First-principles data

When V4BaO8 (C2/m) is calculated with r2SCAN+U, the total magnetic moment per atom is 0.5 μ_B/atom.
We ran DFT-r2SCAN on VMg2Y3S8 (R-3m) and found that its total magnetic moment per atom is 0.0 μ_B/atom.
We ran DFT-r2SCAN on Ti3Rh3Ga2 (R3m) and found that its total magnetic moment per atom is 0.4 μ_B/atom.
When CuSrF6 (P-1) is calculated with DFT-r2SCAN, the total magnetic moment per atom is 0.0 μ_B/atom.
When PdMnSi (P-62m) is calculated with DFT-r2SCAN, the total magnetic moment per atom is 0.0 μ_B/atom.
We ran DFT-r2SCAN on Sc4MnMgS8 (R3m) and found that its total magnetic moment per atom is 0.0 μ_B/atom.
When UOSeBr (R3m) is calculated with r2SCAN+rVV10, the total magnetic moment per atom is 0.2 μ_B/atom.
When MoTi2Sb (P4/mmm) is calculated with DFT-r2SCAN, the total magnetic moment per atom is 0.1 μ_B/atom.
When SnTiY (P4/nmm) is calculated with DFT-r2SCAN, the total magnetic moment per atom is 0.2 μ_B/atom.
When K2CeYTe4 (P2/m) is calculated with r2SCAN+rVV10, the total magnetic moment per atom is 0.0 μ_B/atom.
When AuPd3Fe (C2/c) is calculated with DFT-r2SCAN, the total magnetic moment per atom is 0.8 μ_B/atom.
When Mo3CrGa2C2 (P3m1) is calculated with DFT-r2SCAN, the total magnetic moment per atom is 0.3 μ_B/atom.
When In2AuTi5 (I4/mmm) is calculated with DFT-r2SCAN, the total magnetic moment per atom is 0.0 μ_B/atom.
We ran r2SCAN+rVV10 on Pu3YTe4 (Cmmm) and found that its total magnetic moment per atom is 0.7 μ_B/atom.
We ran DFT-r2SCAN on Fe2SrAsP (I4mm) and found that its total magnetic moment per atom is 0.0 μ_B/atom.
When Mg6CoVO8 (P4/mmm) is calculated with r2SCAN+U, the total magnetic moment per atom is 0.0 μ_B/atom.